{"compound": "La2I2Cl", "space_group": "No. 166", "method": "r2SCAN+rVV10", "ρ [g cm⁻³]": 5.56, "energy above the convex hull of competing phases [meV atom⁻¹]": 33, "cohesive energy E_c [eV atom⁻¹]": 4.29, "electronic DOS g(E_F) [per eV per atom]": 0.49}
{"compound": "CaRhIn", "space_group": "No. 62", "method": "r2SCAN meta-GGA", "ρ [g cm⁻³]": 6.55, "energy above the convex hull of competing phases [meV atom⁻¹]": -13, "cohesive energy E_c [eV atom⁻¹]": 3.92, "electronic DOS g(E_F) [per eV per atom]": 0.51}
{"compound": "cubic perovskite ScRh3B", "method": "r2SCAN meta-GGA", "ρ [g cm⁻³]": 8.84, "cohesive energy E_c [eV atom⁻¹]": 6.11, "electronic DOS g(E_F) [per eV per atom]": 0.679}
{"compound": "MgZr3Zn4", "space_group": "I4/mmm", "method": "r2SCAN meta-GGA", "ρ [g cm⁻³]": 6.49, "energy above the convex hull of competing phases [meV atom⁻¹]": 12, "cohesive energy E_c [eV atom⁻¹]": 3.37, "electronic DOS g(E_F) [per eV per atom]": 0.34}
{"compound": "Li2GeN2", "space_group": "No. 14", "method": "r2SCAN meta-GGA", "ρ [g cm⁻³]": 3.80, "energy above the convex hull of competing phases [meV atom⁻¹]": 30, "cohesive energy E_c [eV atom⁻¹]": 3.86}
{"compound": "Ti6C2N", "space_group": "P42/mnm", "method": "r2SCAN meta-GGA", "ρ [g cm⁻³]": 4.68, "energy above the convex hull of competing phases [meV atom⁻¹]": 4, "cohesive energy E_c [eV atom⁻¹]": 6.33, "electronic DOS g(E_F) [per eV per atom]": 0.57}
{"compound": "ordered CuIn0.875Al0.125SeS", "space_group": "No. 5", "method": "r2SCANh", "ρ [g cm⁻³]": 5.16, "energy above the convex hull of competing phases [meV atom⁻¹]": 16}
{"compound": "Zn2InSbO6", "space_group": "No. 146", "method": "r2SCAN meta-GGA", "ρ [g cm⁻³]": 6.79, "energy above the convex hull of competing phases [meV atom⁻¹]": 13, "cohesive energy E_c [eV atom⁻¹]": 4.17}
{"compound": "bismuth oxyselenide", "space_group": "No. 139", "method": "r2SCAN+rVV10", "ρ [g cm⁻³]": 9.58, "energy above the convex hull of competing phases [meV atom⁻¹]": -70, "cohesive energy E_c [eV atom⁻¹]": 3.81}
{"compound": "CsCl-type barium monosulfide", "method": "r2SCAN+rVV10", "ρ [g cm⁻³]": 5.08, "energy above the convex hull of competing phases [meV atom⁻¹]": 158, "cohesive energy E_c [eV atom⁻¹]": 4.94, "measured": "BaS (Fm-3m): density = 4200 kg/m³ (298 K); BaS (rock salt, Fm-3m): cohesive energy = 214.6 kcal/mol"}
{"compound": "AuB26N27", "space_group": "No. 8", "method": "r2SCAN+rVV10", "ρ [g cm⁻³]": 2.83, "energy above the convex hull of competing phases [meV atom⁻¹]": 131, "cohesive energy E_c [eV atom⁻¹]": 6.73}
{"compound": "SrRh3Ga2", "space_group": "No. 191", "method": "r2SCAN meta-GGA", "ρ [g cm⁻³]": 8.40, "energy above the convex hull of competing phases [meV atom⁻¹]": -32, "cohesive energy E_c [eV atom⁻¹]": 4.67, "electronic DOS g(E_F) [per eV per atom]": 0.44}